r2SCAN+rVV10 run on Al2Se3 (dialuminum triselenide) (Imm2, orthorhombic) finished: VB1–VB2 splitting = 1.33 eV
r2SCAN+rVV10 run on Mg(OH)Cl (magnesium chloride hydroxide) (P63mc, hexagonal) finished: VB1–VB2 splitting = 0.00 eV
r2SCAN+rVV10 run on AlGeSe (R-3m, rhombohedral) finished: VB1–VB2 splitting = 0.00 eV
r2SCAN+rVV10 run on TlTbCdCl6 (P-31c, trigonal) finished: VB1–VB2 splitting = 0.33 eV
r2SCAN+rVV10 run on C24H32N2O4 (P-1, triclinic) finished: VB1–VB2 splitting = 0.38 eV
r2SCAN meta-GGA run on Na4CaP6O18 (C2/c) finished: VB1–VB2 splitting = 0.00 eV
r2SCAN+rVV10 run on H6Si2O (P212121, orthorhombic) finished: VB1–VB2 splitting = 0.00 eV
r2SCAN+rVV10 run on C8H20BNaO4 (P21212, orthorhombic) finished: VB1–VB2 splitting = 0.00 eV
r2SCAN meta-GGA run on Fr2PbF6 (P-3m1, trigonal) finished: VB1–VB2 splitting = 0.00 eV
r2SCAN+rVV10 run on Tl4InI5 (I4/m, tetragonal) finished: VB1–VB2 splitting = 0.57 eV
r2SCAN meta-GGA run on K2Zr(IO3)6 (R-3) finished: VB1–VB2 splitting = 0.14 eV
r2SCAN meta-GGA run on jeppeite (K2Ti6O13) (C2/m) finished: VB1–VB2 splitting = 0.00 eV
r2SCAN meta-GGA run on Mg2Se3O8 (C2/c, monoclinic) finished: VB1–VB2 splitting = 0.00 eV
r2SCAN+rVV10 run on C2H6TeSBr4 (P-1, triclinic) finished: VB1–VB2 splitting = 0.01 eV
r2SCAN meta-GGA run on Sr3Sn2O7 (Cmcm) finished: VB1–VB2 splitting = 0.00 eV
r2SCAN+rVV10 run on Sr2SiTe2Se2 (P21/m, monoclinic) finished: VB1–VB2 splitting = 0.62 eV
r2SCAN+rVV10 run on C14H14Cl2N4O4 (P21/c, monoclinic) finished: VB1–VB2 splitting = 0.00 eV
r2SCAN+rVV10 run on BeInCl3 (C2/m, monoclinic) finished: VB1–VB2 splitting = 0.27 eV
r2SCAN meta-GGA run on HoMo2SbO9 (C2/c, monoclinic) finished: VB1–VB2 splitting = 0.00 eV
r2SCAN meta-GGA run on LiAcTh2N4 (Cmcm, orthorhombic) finished: VB1–VB2 splitting = 0.07 eV
r2SCAN meta-GGA run on SrMgZnF6 (P-31c, trigonal) finished: VB1–VB2 splitting = 0.00 eV
r2SCAN+rVV10 run on (C6H10N2)Br2 (P-1, triclinic) finished: VB1–VB2 splitting = 0.05 eV
r2SCAN meta-GGA run on Y6ZnSi2S14 (P3, trigonal) finished: VB1–VB2 splitting = 0.00 eV
r2SCAN meta-GGA run on Ba3Si3ON5Cl (Cc, monoclinic) finished: VB1–VB2 splitting = 0.22 eV
r2SCAN meta-GGA run on Pm2MgTiO6 (P21/c, monoclinic) finished: VB1–VB2 splitting = 0.00 eV
r2SCAN meta-GGA run on BaYGe4N7 (P63mc, hexagonal) finished: VB1–VB2 splitting = 0.02 eV
r2SCAN meta-GGA run on Tutton salt Tl2Zn(SO4)2·6H2O finished: VB1–VB2 splitting = 0.00 eV
r2SCAN+rVV10 run on RbK2YCl6 (R3) finished: VB1–VB2 splitting = 0.00 eV
r2SCAN+rVV10 run on Cs2NaCaBr5 (Cmc21, orthorhombic) finished: VB1–VB2 splitting = 0.00 eV
r2SCAN meta-GGA run on eakerite (Ca2Al2SnSi6O18(OH)2·2H2O) finished: VB1–VB2 splitting = 0.00 eV
r2SCAN+rVV10 run on Zn4TeSe3 (R3m, rhombohedral) finished: VB1–VB2 splitting = 0.00 eV
r2SCAN+rVV10 run on K4Na2SbAs (P-6m2, hexagonal) finished: VB1–VB2 splitting = 0.00 eV